LAK on r²SCAN geometries predicts that an In atom (bonded to 5 O at 2.02 to 2.32 Å) in amorphous In2O3 (defect-free, quenched sample 5) (remark: such values missed their lab check, which had only other elements; a learned potential made the glass) has a C_Q(¹¹⁵In) of -314 MHz. HSE06 on r²SCAN geometries predicts that an In atom (bonded to 6 O; 3.70 Å from the defect) at interstitial H (charge -1; as H on metal; nearest metals In at 1.8 Å, In at 1.9 Å, Zn at 2.8 Å, Ga at 2.9 Å and Zn at 3.2 Å) in amorphous InGaZnO_x (In/Ga/Zn molar ratio 5/1/3) (remark: such values missed their lab check, which had only other elements; a learned potential made the glass; usually not the lowest form at this charge) has a C_Q(¹¹⁵In) of -156 MHz. r²SCAN gives an In atom (bonded to 5 O; 3.35 Å from the defect) at interstitial H (charge +1; as a hydroxyl; nearest metals Ga at 2.5 Å, In at 2.6 Å, In at 2.6 Å, In at 2.8 Å and Zn at 3.2 Å) in amorphous InGaZnO_x (In/Ga/Zn molar ratio 2/3/1) (remark: such values missed their lab check, which had only other elements; a learned potential made the glass; includes a lasting rearrangement of the glass) a C_Q(¹¹⁵In) of 258 MHz and an asymmetry ηQ of the quadrupole coupling tensor of 0.65. r²SCAN gives an In atom (bonded to 5 O; to 6 O without the defect; 2.56 Å from the defect) at an O vacancy (charge 0; the missing O was bonded to 2 In and 1 Zn; nearest metals In at 2.0 Å, Zn at 2.3 Å, In at 2.6 Å, Zn at 2.6 Å and In at 3.0 Å) in amorphous In-Ga-Zn oxide (In:Ga:Zn = 2:1:3) (remark: such values missed their lab check, which had only other elements; a learned potential made the glass; it may ionize in a larger cell) a C_Q(¹¹⁵In) of 270 MHz and an asymmetry ηQ of the quadrupole coupling tensor of 0.62.